First-principles data

When β-silicon carbide is calculated with r²SCAN (remark: doubtful: it includes the strain energy of another functional's geometry), the energy relative to the R3m phase is -522.3 meV per atom.